Simulation summary

LAK on r²SCAN geometries run on amorphous GaZnO_x (Ga/Zn = 2/1), O atom (bonded to 3 Zn; 3.16 Å from the defect) at interstitial H (charge -1; as H on metal; nearest metals Zn at 1.6 Å, Zn at 1.7 Å, Zn at 2.4 Å, Zn at 2.8 Å and Ga at 3.5 Å) (remark: such values missed their lab check; a learned potential made the glass; usually not the lowest form at this charge; includes a lasting rearrangement of the glass) finished: ¹⁷O NMR quadrupolar coupling parameter C_Q = 4.30 MHz
HSE06 on r²SCAN geometries run on amorphous InZnO_x (In/Zn = 1/1), O atom (bonded to 2 In and 2 Zn; 3.37 Å from the defect) at an O vacancy (charge 0; the missing O was bonded to 2 In and 1 Zn; nearest metals In at 1.7 Å, Zn at 1.7 Å, In at 1.8 Å, Zn at 3.4 Å and Zn at 3.5 Å) (remark: such values missed their lab check; a learned potential made the glass) finished: ¹⁷O NMR quadrupolar coupling parameter C_Q = 1.79 MHz
DFT (r2SCAN) run on non-crystalline InGaZnO4, O atom (bonded to 2 In and 1 Ga; to 2 In and 2 Ga without the defect; 3.50 Å from the defect) at interstitial H (charge +1; as a hydroxyl; nearest metals Zn at 2.3 Å, Zn at 2.4 Å, Zn at 2.5 Å, In at 2.5 Å and In at 2.7 Å) (remark: such values missed their lab check; a learned potential made the glass) finished: ¹⁷O NMR quadrupolar coupling parameter C_Q = 3.44 MHz, asymmetry ηQ of the quadrupole coupling tensor = 0.39
DFT (r2SCAN) run on amorphous mixed oxide of indium, gallium and zinc in the atomic proportions 4:1:1, O atom (bonded to 4 In at 2.13 to 2.29 Å) (the lower in coupling of 2 such), melt-quench model no. 4, without defects (remark: such values missed their lab check; a learned potential made the glass) finished: ¹⁷O NMR quadrupolar coupling parameter C_Q = -2.13 MHz, asymmetry ηQ of the quadrupole coupling tensor = 0.11
HSE06 on r²SCAN geometries run on amorphous In-Ga-Zn oxide (In:Ga:Zn = 2:1:1), O atom (bonded to 3 In; 2.52 Å from the defect) at interstitial H (charge -1; as H on metal; nearest metals In at 1.9 Å, In at 1.9 Å, In at 2.9 Å, Zn at 3.3 Å and Ga at 3.4 Å) (remark: such values missed their lab check; a learned potential made the glass; usually not the lowest form at this charge) finished: ¹⁷O NMR quadrupolar coupling parameter C_Q = 5.99 MHz
HSE06 on r²SCAN geometries run on amorphous mixed oxide of indium, gallium and zinc in the atomic proportions 5:1:3, O atom (bonded to 2 In, 1 Ga and 1 Zn at 1.89 to 2.12 Å), melt-quench model no. 3, without defects (remark: such values missed their lab check; a learned potential made the glass; the sign means little, as η is near 1) finished: ¹⁷O NMR quadrupolar coupling parameter C_Q = -2.60 MHz
HSE06 on r²SCAN geometries run on amorphous InZnO_x (In/Zn = 1/5), O atom (bonded to 1 In and 4 Zn; 3.81 Å from the defect) at an O vacancy holding two H (charge +2; as one H on metal and a hydroxyl; the missing O was bonded to 3 In; nearest metals In at 2.1 Å, In at 2.2 Å, In at 2.9 Å, Zn at 3.5 Å and In at 3.6 Å) (remark: such values missed their lab check; a learned potential made the glass) finished: ¹⁷O NMR quadrupolar coupling parameter C_Q = -2.31 MHz
HSE06 on r²SCAN geometries run on amorphous In-Ga-Zn oxide (In:Ga:Zn = 2:2:1), O atom (bonded to 1 In and 2 Ga at 1.82 to 2.14 Å), defect-free, quenched sample 5 (remark: such values missed their lab check; a learned potential made the glass; the sign means little, as η is near 1) finished: ¹⁷O NMR quadrupolar coupling parameter C_Q = -4.86 MHz